Simulation summary

C54 TiSi<sub>2</sub> with W substituted on Si sites at the (113) twin boundary (one solute atom per 0.72 nm², with a the shortest axis and c the longest) was studied in DFT (r2SCAN) (remark: not checked against measurements), where its minimum segregation energy over all sites, relative to a substitutional site in bulk TiSi<sub>2</sub> (negative if bound) equals -1.81 eV.
Within r2SCAN+rVV10, B substituting for Si at the coincidence interface of C54 TiSi2(001) with two sheets of graphene (one solute atom per 0.59 nm², matched at 1:4 surface cells, rotated by 0.1°, graphene strained by -2.8% and -3.4%, with a the shortest axis and c the longest) (remark: not checked against measurements; an idealized interface, with no sites tried inside the graphene) is found to have a minimum segregation energy over all sites, relative to a substitutional site in bulk TiSi<sub>2</sub> (negative if bound) of -1.39 eV.
Within DFT (r2SCAN), S substituting for Si at the coincidence interface of C54 TiSi2(001) with Ti-terminated TiN(111) (one solute atom per 1.38 nm², matched at 7:19 surface cells, rotated by 4.2°, TiN strained by -3.1% and -3.6%, with a the shortest axis and c the longest) (remark: not checked against measurements; an idealized interface, with no sites tried inside the TiN; may not be fully relaxed; the host has moments that may be an artifact; the interface was relaxed in a higher electronic state) is found to have a minimum segregation energy over all sites, relative to a substitutional site in bulk TiSi<sub>2</sub> (negative if bound) of -1.29 eV.
arsenic substituted for silicon at the coherent interface between C54-phase TiSi<sub>2</sub>(001) and oxygen-terminated alpha-quartz SiO<sub>2</sub>(0001) (substituting for Si 1.5 Å from the interface plane, one solute atom per 0.59 nm², matched at 1:1 surface cells, rotated by 0.1°, SiO2 strained by -2.9% and -3.4%, with a the shortest axis and c the longest) was studied in DFT (r2SCAN) (remark: not checked against measurements; an idealized interface, with no sites tried inside the SiO2), where its impurity segregation energy with respect to a substitutional lattice site in bulk TiSi<sub>2</sub> (negative if bound) equals -0.23 eV.